Computed values

Task: estimate the HISS result for a pair made of a silicon substitutional on hafnium and a missing oxygen atom in monoclinic HfO2 (O sublattice position coordinated by 3 Hf atoms, mean separation 2.08 Å, total spin magnetization 0 μB (charge state +2), 1 μB (charge state +1)) (remark: one charge is never the lowest (negative U); this method missed its lab check).
Answer: transition level above valence band (+2/+1) 4.91 eV and transition level below conduction band (+2/+1) 1.66 eV

Q: What does PBE0-D3(BJ) on r2SCAN+rVV10 geometries give for the reaction Ga-O + CH3OH → Ga-OCH3 + H-O of one molecule with one Ga-O bond in InGaZnO4 in non-crystalline form (at one 1.85 Å bond picked as typical, with the attacked Ga bonded to 4 O, and the leaving O to 1 Ga, 1 Zn and 1 In at angles of 112° and 119° to the bond) (remark: the same calculation in r2SCAN+rVV10 missed its lab check on reaction energies; a learned potential made the glass; other bonds change too; the search is unsure in glasses with a metal; the molecule falls apart with no barrier; the attacked bond doesn't fully break)?
A: The reaction energy (from the free gas and the empty glass, negative if favourable) is 1.96 eV.

Task: estimate the r2SCAN with half a core hole result for the mean spectrum of 64 random O atoms in a-In–Ga–Zn–O with cation ratio In:Ga:Zn = 1:3:6 (non-defective, convolved with a 1 eV broadening function, energies calibrated using the peak observed for ZnO) (remark: not checked against measurements; a learned potential made the glass).
Answer: peak cross-section of the O K-edge absorption (the only peak) 1.06 Mb

Q: What does r2SCAN+rVV10 on rescaled rev-vdW-DF2 geometries give for subsurface interstitial P under the Si/Ti-terminated C54-TiSi2(131) surface (axes a < b < c, 1.4 P atoms/nm², most stable site 2.15 to 4.3 Å deep) (remark: the same calculation in rev-vdW-DF2 missed its lab check on pure metals; metastable, as a structure with a displaced host atom lies over 1 eV lower)?
A: The absorption energy (P taken from gaseous PH3 minus 3/2 H2, negative if exothermic) is 2.64 eV and the energy relative to P on the surface is 4.39 eV.

Q: What does rev-vdW-DF2 give for the band of the Si-N stretch of NH2 bonded to Hf and Si (one mode per cell) at the reacting site before the step N-Hf(NH2)(NMe2)2* + NH3 → N-Hf(NH2)2(NMe2)* + HNMe2 (earlier: Hf(NMe2)4 binds at N-H and loses NMe2 as HNMe2, then NH3 replaces the grafted group's NMe2 with NH2, releasing HNMe2) on β-Si3N4(0001) (NH2: 6.0 nm⁻², NH: 6.0 nm⁻²) (lateral cell size 1.5 nm²) (remark: not checked against measurements)?
A: The infrared intensity (per cell, field normal to the surface) is 35 km/mol.

Task: estimate the rev-vdW-DF2 result for diffusion of the interstitial H along the coincidence interface of C54 TiSi2(001) with two sheets of graphene (matched at 1:4 surface cells, rotated by 0.1°, graphene strained by -2.8% and -3.4%, with a the shortest axis and c the longest) (remark: the same calculation in r2SCAN missed its lab check; an idealized interface).
Answer: migration barrier (along [110]) 0.76 eV, migration barrier (in the plane, perpendicular to [110]) 0.76 eV, migration barrier in the easiest direction minus the bulk's 0.35 eV and migration barrier in the easiest direction minus the bulk's, plus the segregation energy -0.33 eV

Q: What does RPBE//r2SCAN+rVV10 give for the reaction O-SiCl3* + OH → O-SiCl2(OH)* + Cl (ligand's substitution by a radical; following O-H* + SiCl4 → O-SiCl3* + HCl; the grafted Si is bonded to one O of the surface) on (101)-oriented alpha-cristobalite SiO2 with a silanol number of 4.9 OH/nm2 (all single silanols) (periodic cell with a 1.63 nm² cross section) (remark: not checked against measurements; a barrierless path may exist; a lower path may exist)?
A: The activation barrier (from the adsorbed state) is 0.12 eV, the transition-state energy (relative to the separated reactants) is 0.13 eV, the reverse barrier (from the adsorbed products) is 1.15 eV and the overall barrier (largest rise from any state to a later one, desorption included) is 0.15 eV.

Task: estimate the HSE result for interstitial Mo in α-Al2O3 [R-3c] (net spin 3 μB at charge +3 and 2 μB at charge +2) (remark: the same atoms are lower as another defect; such barriers missed their lab check, and real ones can be far lower).
Answer: classical capture barrier from the configuration-coordinate curves (hole capture at charge +2) 0.50 eV and Marcus capture barrier (hole capture at charge +2) 0.43 eV